Calculated properties

compound; symmetry; case; method; result
gamma-InSe; R3m; -; PBE+D3(BJ); mean atomic volume 29.3 Å³ per atom
ordered Ga0.5In0.5As0.25Sb0.75; Pm, #6; -; DFT-r2SCAN; "ρ 5.532 g cm⁻³; mean nearest-neighbour (NN) spacing 2.611 Å; cell length a 7.641 Å; b 4.409 Å; c-axis length 7.647 Å; conventional unit cell angle β 109.4 deg"
HfVTe4; -; sheet; DFT-PBEsol; "mean nearest-neighbour (NN) spacing 2.745 Å; z_max − z_min of the atomic positions 3.616 Å; cell length a 3.722 Å; b 6.402 Å; mean distance between the tellurium site and the 3 closest atoms 2.778 Å"
Fe3Co2Pd; P-3m1; -; EAM (force field); mean atomic volume 11.9 Å³ per atom